First-principles data

| Compound | Symmetry | Case | Method | Remark | Result | experiment |
|---|---|---|---|---|---|---|
| GaHfTaO6 | P42nm | at 7.5 GPa | TPSS | - | harmonic average of the effective mass of holes over crystal directions 1.813 m_e | - |
| InAl3O6 | Cm | -1.5% biaxial strain in the (100) plane | PBEsol | - | cell volume per atom 10.5 Å^3/atom | - |
| HfVN2 | P4/mmm | - | SevenNet-l3i5 (machine-learned potential) | - | cell volume per atom 10.5 Å^3/atom | - |
| BiRuO3 | R3m | - | HSE06 | - | maximum local spin moment 0.626 Bohr magnetons | - |
| NaAgSe | I4/mmm | - | r2SCAN | - | heat of formation -0.66 eV per atom | - |
| SrCaCo2O4 | I4/mmm | - | RPBE | - | net spin moment 0.50 μB per atom | - |
| HfN | P63/mmc | - | PBEsol | - | density of states within about 0.2 eV of the Fermi energy 0.255 states/eV per atom | - |
| FeSi-type RuSi | P213 | - | PBEsol | without LO-TO splitting | highest optical phonon frequency at Γ 448 cm^-1 | - |
| δ′-NbN | P63/mmc | +3% biaxial strain in the (0001) plane | PET-OMat-S (machine-learned potential) | - | strain energy per atom 37.60 meV/atom; average in-plane stress (tensile positive) 17.59 GPa | - |
| KNa5S6 | Amm2 | - | LDA | - | cell volume per atom 22.0 Å^3/atom | - |
| TiSnSi2O8 | P3 | P3 order with 100% unlike pairs | HSE06 | - | calculated band gap 4.80 eV | - |
| LaTe2 | Pmmn | - | r2SCAN+D3(BJ) | - | heat of formation -1.65 eV per atom | - |
| SnSi4C5 | P3m1 | - | GFN1-xTB (tight binding) | without LO-TO splitting | highest optical phonon frequency at Γ 864 cm^-1 | - |
| IrPtSi2 | P21/m | -1.5% biaxial strain in the (100) plane | RPBE | - | density of states within about 0.2 eV of the Fermi energy 0.154 states/eV per atom | - |
| PtCu3 | R-3m | on the lattice of CoCu3 | PBE | - | calculated band gap 0.00 eV | unstrained PtCu3 (disordered fcc (A1), Fm-3m): band gap 0 eV (metallic, no gap) |
| TiWO5 | Amm2 | -1.2% biaxial strain in the (001) plane | vdW-DF-C09 | doubtful | density of states within about 0.2 eV of the Fermi energy 0.095 states/eV per atom | - |
| tetrataenite (NiFe) | - | +3% biaxial strain in the (110) plane | r2SCAN | - | net spin moment 1.73 μB per atom | unstrained Fe0.5Ni0.5 (alloy, Fm-3m): saturation moment per atom 1.56 μB (single crystal, 300 K, disordered, volume magnetization) |
| Mg3SSe2 | P3m1 | -1.5% uniaxial strain along [11-20] | PBE | - | lowest zone-centre optic mode frequency (negative when imaginary) 47.84 cm^-1; mean electronic dielectric constant ε∞ 4.453 | - |
| α-MoSi2 | - | - | CHGNet 0.3.0 (machine-learned potential) | - | bulk modulus B 217 GPa | bulk modulus 193.5 GPa (tetragonal, sample density 6.041 g/cm3, about 97% dense) |
| InGaTe3 | Cc | - | PBE | - | cell volume per atom 35.3 Å^3/atom | - |
| SiZrCN | P4/mmm | - | r2SCAN | - | cell volume per atom 11.2 Å^3/atom | - |
| CdAl4O7 | C2/c | +1.2% uniaxial strain along [100] | rSCAN | - | calculated band gap 3.78 eV | - |
| MgSnO3 | I4/mcm | - | LDA | - | heat of formation -2.14 eV per atom | - |
| ScInS2Se | P2/m | - | PBEsol | - | heat of formation -1.01 eV per atom | - |